DFT results

Compound  Space group  Method  Energy by which the lowest direct gap exceeds the band gap with the DD-r2SCANH functional [eV]
Cd2GeSe4  I-4  DD-r2SCANH with spin-orbit coupling  0.00
molybdenum sulfoselenide  P63mc  DD-r2SCANH with spin-orbit coupling  1.03
cadmium hydroxide bromide  R3m  DD-r2SCANH with spin-orbit coupling  0.00
elpasolite caesium silver bismuth chloride  -  DD-r2SCANH with spin-orbit coupling  0.46
radium diiodide  Fm-3m  DD-r2SCANH with spin-orbit coupling  0.03
InGaO3  R3m  DD-r2SCANH with spin-orbit coupling  0.20
KTaTe2  P-6m2  DD-r2SCANH with spin-orbit coupling  0.27
Y2GaSbO7  Imma  DD-r2SCANH with spin-orbit coupling  0.00